We ran GGA-PBEsol on the Sc5Cu4Al (101) surface [P4/mmm] (12.6 Å film) and found that its work function Φ is 3.67 eV.
We ran r2SCAN+rVV10 on an As-on-N substitution (As_N) in Mn3AuN [Pm-3m] (1 in 8) (remark: not the ground state) and found that its electronic DOS in a window of about ±0.4 eV centered on the Fermi energy is 0.293 states/eV per atom, its spin polarization ratio near the Fermi energy is -15.80 %, its net μ_spin per cell is 87.96 μB and its maximum local spin moment is 3.554 μB.
We ran LDA on a Sb-on-Sn substitution (Sb_Sn) (site 1 of 2) in MoReSn2S8 [P1] (1 in 6) and found that its electronic DOS in a window of about ±0.4 eV centered on the Fermi energy is 0.342 states/eV per atom.
When a neutral Xe interstitial in TlCrF6 [R-3] (32-atom cell, from the pure elements) is calculated with r²SCAN, the defect formation energy is 3.98 eV.
We ran GGA-PBEsol on the LaSnO (100) surface [P4/nmm] (8.1 Å film) and found that its electronic DOS in a window of about ±0.2 eV centered on the Fermi energy is 0.244 states/eV per atom.
When an In-on-Pd substitution (In_Pd) (next to 2 Ga, 8 Pd and 2 Zr) in ZrPd6Ga [P4/mmm] (1 in 24) is calculated with PET-MAD-S 1.6 (machine-learned potential), the ΔE_sub is 0.26 eV.
We ran GGA-PBEsol on ZnIn2Se4 (zinc indium selenide) [I4_1/amd] and found that its electronic DOS in a window of about ±0.4 eV centered on the Fermi energy is 0.230 states/eV per atom.
We ran r²SCAN on a Fe-on-Ru substitution (Fe_Ru) in Sc4RuPd3 [P4/mmm] (1 in 4) and found that its electronic DOS in a window of about ±0.4 eV centered on the Fermi energy is 0.501 states/eV per atom.
When Nb substituting for Sn in ZnSnSb2 [I-42d] (1 in 8) is calculated with PBEsol+DMFT, the largest persistent d-electron local moment in the paramagnet is 1.112 μB and the instantaneous d-shell moment (maximum over sites) is 1.988 μB.
When Zr4Co3NiGe4 [I-42m] is calculated with r²SCAN, the magnetic moment per atom is 0.27 μ_B/atom.
When EuTaO4 [C2/c] is calculated with r²SCAN, the electronic DOS in a window of about ±0.4 eV centered on the Fermi energy is 0.169 states/eV per atom, the spin polarization ratio near the Fermi energy is 99.09 % and the maximum local spin moment is 5.849 μB.
When the YbNi2Ge2 (100) surface [I4/mmm] (4.0 Å film) is calculated with HSE (remark: doubtful), the electronic DOS in a window of about ±0.2 eV centered on the Fermi energy is 0.527 states/eV per atom.
When a neutral Pd vacancy (site 1 of 5) in ZrPd14Au [P4/mmm] (32-atom cell, from the pure elements) is calculated with r²SCAN, the defect formation energy is 1.70 eV.
When a Sb-on-Au substitution (Sb_Au) in Pd2AuSe3 [P-3m1] (1 in 6) is calculated with HISS, the electronic DOS in a window of about ±0.4 eV centered on the Fermi energy is 0.123 states/eV per atom.
When Sr substituting for K (6-fold site) in K4PtP2 [R-3m] (1 in 16) is calculated with AM05 (remark: doubtful: a missing or small moment may come from starting with too little spin, or none), the electronic DOS in a window of about ±0.4 eV centered on the Fermi energy is 0.636 states/eV per atom.
When the YMn2Si (11-20) surface [R3m] (9.6 Å film) is calculated with GGA-PBEsol (remark: doubtful), the magnetic moment per atom is 0.36 μ_B/atom.
We ran CHGNet 0.3.0+D3(BJ) (machine-learned potential) on the (110) surface of K2PdF4 (potassium tetrafluoropalladate(II)) [C2/m] (10.0 Å film) and found that its surface energy is 0.38 J/m2.
When Hf2Zr2N3 [R3m] is calculated with GGA-PBEsol (remark: doubtful: the average over energy may be far from the value at the Fermi level itself, and can even change the other way), the electronic DOS in a window of about ±0.4 eV centered on the Fermi energy is 0.437 states/eV per atom.
We ran r²SCAN on LaBiO3 [R-3] and found that its computed direct gap E_g,dir is 3.244 eV.
We ran r²SCAN on an O-on-S substitution (O_S) in Li2PbSnS2Se2 [C2] (1 in 8) and found that its ΔE_sub is -1.20 eV.
When Ti2Al [P63/mmc] is calculated with HSE, the computed E_gap is 0.00 eV.
We ran WC on a neutral C monovacancy (V_C) (next to 4 Mo, 1 Ta and 1 W) in TaW2Mo3C3 [Cm] (27-atom cell, from the pure elements) (remark: doubtful: it includes the strain energy of another functional's geometry) and found that its defect formation energy is 1.12 eV.
We ran r2SCAN+D3(BJ) on a Te-on-Se substitution (Te_Se) (site 3 of 4) in 4Ha-niobium(IV) selenide (1 in 24) and found that its lattice parameter a is 3.469 Å, its lattice parameter c is 25.40 Å, its average distance from the dopant site to its 3 nearest neighbors is 2.783 Å and its per-atom volume change ΔV/V_0 is 1.152 %.
We ran BEEF-vdW on the (001) surface of PdAg2 [Pnma] (13.6 Å film) and found that its work function Φ is 4.77 eV.